Simulation summary

We ran transition-state theory on rev-vdW-DF2//r²SCAN+rVV10 on the reaction Ru(tmm)(CO)3 → Ru(tmm)(CO)2* + CO* (Ru(tmm)(CO)3 = tricarbonyl(trimethylenemethane)ruthenium) at a full inhibitor layer of butyltrihydroxysilane (bound by Si(nBu)(OH)3 → SiC4H11O3* + ½ H2; 5.4 per nm²) on bare Cu(111) (1.48 nm² cell, gas at 10 Pa) (remark: not checked against measurements; a surface atom is drawn up, over an unknown barrier; from a constrained structure, not a true saddle; its electronic state is in doubt; the final products' energy is unknown; the reference layer relaxed to a lower form; with estimated vibrations) and found that its log₁₀ of the net reaction rate per surface site (s⁻¹) at 150 °C, side reactions ignored is -42.4, its log₁₀ of the net reaction rate per surface site (s⁻¹) at 250 °C, side reactions ignored is -34.5 and its log₁₀ of the net reaction rate per surface site (s⁻¹) at 350 °C, side reactions ignored is -29.1. When the reaction [C7H17NO2Si]H* + Hf(NMe2)4 → [C7H17NO2Si]Hf(NMe2)3* + HNMe2 (Hf(NMe2)4 = tetrakis(dimethylamido)hafnium) at a full inhibitor layer of (3-aminopropyl)triethoxysilane (bound by APTES + H* → SiC7H18NO2* + C2H6O; 1.7 per nm²), less one molecule per cell, on a-HfO2 with a surface OH coverage of 6.7 per nm² (1.19 nm² supercell, gas pressure 10 Pa) is calculated with transition-state theory on HSE06-D3(BJ)//r²SCAN+rVV10 (remark: not checked against measurements; one patch of a glass that a learned potential made; the reference layer relaxed to a lower form; with estimated vibrations), the log₁₀ of the net reaction rate per surface site (s⁻¹) at 150 °C, side reactions ignored is -7.5, the log₁₀ of the net reaction rate per surface site (s⁻¹) at 250 °C, side reactions ignored is -6.9 and the log₁₀ of the net reaction rate per surface site (s⁻¹) at 350 °C, side reactions ignored is -6.7. We ran transition-state theory on rev-vdW-DF2//r²SCAN+rVV10 on the reaction [C4H9S]* + ZnEt2 → Et* + [C4H9S]ZnEt (ZnEt2 = diethylzinc) at a full inhibitor layer of butanethiol (bound by BuSH → C4H9S* + ½ H2; 5.6 per nm²), less one molecule per cell, on bare TiN(100) slab (1.78 nm² supercell, gas pressure 10 Pa) (remark: not checked against measurements; the reference layer relaxed to a lower form; with estimated vibrations) and found that its log₁₀ of the net reaction rate per surface site (s⁻¹) at 150 °C, side reactions ignored is -8.2, its log₁₀ of the net reaction rate per surface site (s⁻¹) at 250 °C, side reactions ignored is -6.1 and its log₁₀ of the net reaction rate per surface site (s⁻¹) at 350 °C, side reactions ignored is -4.9. We ran transition-state theory on optB88-vdW//r²SCAN+rVV10 on the reaction Ru(tmm)(CO)3 → Ru(tmm)(CO)3* (between the inhibitors; Ru(tmm)(CO)3 = tricarbonyl(trimethylenemethane)ruthenium) at a full inhibitor layer of pyridine (bound by pyridine → C5H4N* + ½ H2; 4.2 per nm²), less one molecule per cell, on Pt(111) (clean surface) (1.67 nm² supercell, gas pressure 10 Pa) (remark: not checked against measurements; from a constrained structure, not a true saddle; the inhibitors move aside, over an unknown barrier; the top may be a constrained point on the way into the layer; with estimated vibrations) and found that its log₁₀ of the net reaction rate per surface site (s⁻¹) at 150 °C, side reactions ignored is -8.0, its log₁₀ of the net reaction rate per surface site (s⁻¹) at 250 °C, side reactions ignored is -6.8 and its log₁₀ of the net reaction rate per surface site (s⁻¹) at 350 °C, side reactions ignored is -5.9.